[r2SCAN + harmonic transition-state theory] Si dangling bond back-bonded to three C atoms near the interface of SiO₂ on the polar (0001) and (000-1) faces of 4H-SiC, 0.8 Å into the 4H-SiC from interface 1, the Si face, (0001), of 4H-SiC against SiO2, total charge 0, reaction: Si• + H2S → Si-SH + H (remark: one path at one site in one model; more than one step, with one saddle converged; only H's modes are counted; no tunnelling; not checked against measurements): H/D KIE for the forward step at 125 °C = 4.9, H/D KIE for the forward step at 400 °C = 2.5
[r2SCAN + harmonic transition-state theory] SiO₂/Si(001) (model 3), Si dangling bond (backed by three Si, a centre of the Pb family) near the interface, 0.9 Å into the Si from interface 1, total charge 0, reaction: Si-H + NH3 → Si-NH2 + H2 (remark: one path at one site in one model; only H's modes are counted, with one too many at the saddle; no tunnelling; not checked against measurements): H/D KIE for the forward step at 125 °C = 1.9, H/D KIE for the forward step at 400 °C = 1.4, KIE (kH/kD) of the reverse reaction at 125 °C = 0.8, KIE (kH/kD) of the reverse reaction at 400 °C = 1.0
[r2SCAN + harmonic transition-state theory] near-interface Ge dangling bond with three Ge back-bonds at GeO₂/Ge(110), 0.8 Å into the Ge from interface 2, total charge 0, reaction: Ge• + H2 → Ge-H + H (remark: one path at one site in one model; the released atom ends up bonded, not free; only H's modes are counted; no tunnelling; not checked against measurements): H/D KIE for the forward step at 125 °C = 4.9, H/D KIE for the forward step at 400 °C = 2.8, KIE (kH/kD) of the reverse reaction at 125 °C = 4.2, KIE (kH/kD) of the reverse reaction at 400 °C = 2.3
[r2SCAN + harmonic transition-state theory] near-interface Ge dangling bond with three Ge back-bonds at Al₂O₃/Ge(001), 0.7 Å into the Ge from interface 1, the upper (001) face of Ge against Al2O3, total charge 0, reaction: Ge• + NH3 → Ge-NH2 + H (remark: one path at one site in one model; the bonds that change differ from those named; the released atom ends up bonded, not free; a carrier stays in the bands, so the reacting atoms have another charge; only H's modes are counted, with one too many at the saddle; no tunnelling; not checked against measurements): H/D KIE for the forward step at 125 °C = 1.1, H/D KIE for the forward step at 400 °C = 1.0, KIE (kH/kD) of the reverse reaction at 125 °C = 0.8, KIE (kH/kD) of the reverse reaction at 400 °C = 0.8
[r2SCAN + harmonic transition-state theory] Si₃N₄/Si(001) interface with a nearby nitrogen vacancy, 0.5 Å into the Si from interface 2, total charge +1, reaction: among the atoms of the N vacancy + H2, a step that breaks Si-Si and H-H and forms Si-H, Si-H and Si-H (remark: one path at one site in one model; a more direct path may be much lower; only H's modes are counted, with one too many at the saddle; no tunnelling; not checked against measurements): H/D KIE for the forward step at 125 °C = 1.7, H/D KIE for the forward step at 400 °C = 1.4, KIE (kH/kD) of the reverse reaction at 125 °C = 0.9, KIE (kH/kD) of the reverse reaction at 400 °C = 0.9
[r2SCAN + harmonic transition-state theory] non-defect Si-O bond near the interface of a-SiO₂ covered by a-Al₂O₃, 0.4 Å into the amorphous Al2O3 from interface 1, total charge 0, reaction: Si-O + H2 → Si-H + H-O (remark: one path at one site in one model; more than one step, with one saddle converged; only H's modes are counted, with one too many at the saddle; no tunnelling; not checked against measurements): H/D KIE for the forward step at 125 °C = 1.0, H/D KIE for the forward step at 400 °C = 1.2, KIE (kH/kD) of the reverse reaction at 125 °C = 2.5, KIE (kH/kD) of the reverse reaction at 400 °C = 1.7
[r2SCAN + harmonic transition-state theory] V_O near the a-SiO₂/β-Ga₂O₃(-201) interface, 2.9 Å into the β-Ga2O3 from interface 1, total charge +1, reaction: H in the O vacancy → the vacancy + H on a nearby anion (remark: one path at one site in one model; only H's modes are counted; no tunnelling; not checked against measurements): H/D KIE for the forward step at 125 °C = 1.6, H/D KIE for the forward step at 400 °C = 1.5, KIE (kH/kD) of the reverse reaction at 125 °C = 4.6, KIE (kH/kD) of the reverse reaction at 400 °C = 2.6
[r2SCAN + harmonic transition-state theory] near-interface Si dangling bond with two Si and one Ge back-bonds at SiO₂ on Si-strained Si₀.₅Ge₀.₅(001), 0.8 Å into the Si0.5Ge0.5 from interface 2, total charge 0, reaction: Si• + HCl → Si-Cl + H (remark: one path at one site in one model; a route with other bond changes is lower; the released atom ends up bonded, not free; more than one step, with one saddle converged; only H's modes are counted; no tunnelling; not checked against measurements): H/D KIE for the forward step at 125 °C = 3.4, H/D KIE for the forward step at 400 °C = 2.2, KIE (kH/kD) of the reverse reaction at 125 °C = 2.8, KIE (kH/kD) of the reverse reaction at 400 °C = 1.9
[r2SCAN+rVV10 + harmonic transition-state theory] intact Al-O bond near the interface of amorphous Al₂O₃ on single-layer MoS₂, 2.1 Å into the amorphous Al2O3 from interface 1, total charge 0, reaction: among the atoms of Al-O + HF, a step that breaks Al-O, Al-O, Al-O and O-H and forms Al-O, Al-O and O-H (remark: one path at one site in one model; a more direct path may be much lower; may include a change elsewhere in the stack; only H's modes are counted; no tunnelling; not checked against measurements): H/D KIE for the forward step at 125 °C = 1.4, H/D KIE for the forward step at 400 °C = 1.3, KIE (kH/kD) of the reverse reaction at 125 °C = 1.3, KIE (kH/kD) of the reverse reaction at 400 °C = 1.2